zirconium silicide (ZrSi) [No. 141] / DFT (r2SCAN) / calculated density 5.62 g cm⁻³ / decomposition energy (negative if stable) 10 meV/atom / E_coh 6.15 eV atom⁻¹ / electronic DOS g(E_F) 0.27 per eV per atom [expt.: ZrSi (B27 orthorhombic, Pnma): density = 5.56 g/cm³]
barium molybdenum oxide (Ba2MoO5) [No. 19] / DFT (r2SCAN) / average volume per atom 15.4 Å³/atom
rock-salt TiC, spin-orbit: if heavy / isotropic Eliashberg theory in r2SCAN / T_c (iso. Eliashberg, r2SCAN, incl. any SOC correction) 0.0 K
lithium strontium phosphide (LiSrP) [No. 194] / DD-RSH-CAM with spin-orbit coupling / calculated E_gap 2.25 eV